First-principles data

## S2 Se6 Ta1 W3 in P-6m2, #187, As_Se (site 1 of 3), 1 in 18
rev-vdW-DF2 results
N(E) within ~0.4 eV of EF: 0.205 states/eV per atom

## Ga1 Ru3 Ti2 in P-3m1, #164, Ge_Ga, 1 in 6
r2SCAN+SOC results
energy of substitution: -0.25 eV

## Ge3 Pb1 Si1 Sn1 in Cm, #8
r²SCAN results
theoretical density: 5.871 g/cc
mean nearest-neighbour distance: 2.528 angstrom
lattice parameter a: 14.08 angstrom
unit-cell parameter b: 4.219 angstrom
unit-cell parameter c: 6.026 angstrom
β angle of the conventional unit cell: 115.3 °

## Ag1 Cs2 F6 Rh1 in Fm-3m, #225, (110) surface plane, 6.2 Å film
HSE12 results
computed smallest direct gap: 3.871 eV